Calculated properties

Within DFT-PBE, YGaN2 (R-3m) is found to have a low-frequency dielectric constant of 62.5.
Within PBE+D3(BJ), ordered Hf0.5Zr0.5S2 (P2/m) (biaxially strained by +2% in the (100) plane) (remark: doubtful) is found to have a low-frequency dielectric constant of 34.8.
Within DFT-PBEsol, AlBN2 (P3m1) is found to have a low-frequency dielectric constant of 9.9.
stannic oxide (P3_221) was studied in DFT-PBE, where its low-frequency dielectric constant equals 7.6. When SnO2 (P42/mnm) is measured, the static permittivity is 9 (ceramic).
α-cristobalite silicon dioxide (at 12 gigapascals) was studied in DFT-PBEsol, where its low-frequency dielectric constant equals 5.2. As measured, SiO2 (cristobalite, P41212) at ambient pressure has a static permittivity of 3.81 (ceramic, microwave frequency).
Within DFT-PBEsol, ordered Sc0.25Ga0.25Al0.5N (P-42m) (biaxially strained by -1.6% in the (001) plane) is found to have a low-frequency dielectric constant of 10.3.
Within DFT-PBE, ordered In0.25Ga0.25Al0.5P (P-4m2) is found to have a low-frequency dielectric constant of 11.9.
CdZnGa4O8 (F-43m) was studied in DFT-PBEsol, where its low-frequency dielectric constant equals 11.6.